Simulation summary

Formula & Space group & Case & Functional & Result \\
\hline
MnNNi2Pt & P4/mmm, tetragonal & Cu incorporated on the Mn sublattice (Cu_Mn), on 1 of 8 sublattice sites & r²SCAN+rVV10 & average DOS within approximately ±0.4 eV of the Fermi level 0.740 states/eV per atom; electron spin polarization in an energy window around EF -21.06 %; net μ_spin per cell 2.163 Bohr magnetons; maximum atom-resolved spin moment 3.263 Bohr magnetons \\
AsCu2SSe2 & Cmc21, orthorhombic & - & r²SCAN & average DOS within approximately ±0.4 eV of the Fermi level 0.516 states/eV per atom \\
HfCoSi & P4/nmm & - & TM & average DOS within approximately ±0.4 eV of the Fermi level 0.612 states/eV per atom \\
CoGe2RuSr & I-4m2, tetragonal & neutral vacancy on the Co sublattice (V_Co), 25-site supercell & BEEF-vdW & average DOS within approximately ±0.4 eV of the Fermi level 0.565 states/eV per atom \\
Al5Co4Ti & P4/mmm, tetragonal & - & PBEsol & average DOS within approximately ±0.4 eV of the Fermi level 0.539 states/eV per atom \\
AlMo5PtTi & Pmm2, orthorhombic & - & r²SCAN-L & average DOS within approximately ±0.4 eV of the Fermi level 0.981 states/eV per atom \\
Ti4Ru5Al & P4/mmm & Hf substituting for Ti (14-fold site), 25% Hf & HSE12s & average DOS within approximately ±0.4 eV of the Fermi level 0.189 states/eV per atom \\
AlCu2FeS4 & I-4, tetragonal & - & N12 & average DOS within approximately ±0.4 eV of the Fermi level 0.542 states/eV per atom; electron spin polarization in an energy window around EF -9.05 %; maximum atom-resolved spin moment 3.089 Bohr magnetons \\
β-Ge2Mo & - & Cd incorporated on the Ge sublattice (Cd_Ge), x_Cd = 5.56% & PBEsol & average DOS within approximately ±0.4 eV of the Fermi level 0.331 states/eV per atom \\
NbMoSn2S8 & Pmm2 & - & r²SCAN+rVV10 & average DOS within approximately ±0.4 eV of the Fermi level 0.378 states/eV per atom \\
Mg2Ir5AlB2 & P4/mbm & - & HSE06 & average DOS within approximately ±0.4 eV of the Fermi level 0.199 states/eV per atom \\
Pt4Rh7Ru & P-3m1, trigonal & - & WC & average DOS within approximately ±0.4 eV of the Fermi level 1.452 states/eV per atom \\
Al3La6Ni4RuSn & P-6m2, hexagonal & - & vdW-DF-cx & average DOS within approximately ±0.4 eV of the Fermi level 0.880 states/eV per atom \\
rock-salt CTh & Fm-3m, cubic & P incorporated on the C sublattice (P_C), on 1 of 16 sublattice sites & optPBE-vdW & average DOS within approximately ±0.4 eV of the Fermi level 0.467 states/eV per atom \\
As3La8Se5 & R-3m, rhombohedral & Br incorporated on the Se sublattice (Br_Se) (site 1 of 3), on 1 of 10 sublattice sites & HSE06 & average DOS within approximately ±0.4 eV of the Fermi level 0.392 states/eV per atom \\
V2Pd9Bi & P4/mmm & neutral V-on-Pd antisite (site 2 of 4), 24-atom cell & r²SCAN & average DOS within approximately ±0.4 eV of the Fermi level 0.736 states/eV per atom; electron spin polarization in an energy window around EF 51.23 %; net μ_spin per cell 11.32 Bohr magnetons; maximum atom-resolved spin moment 2.206 Bohr magnetons \\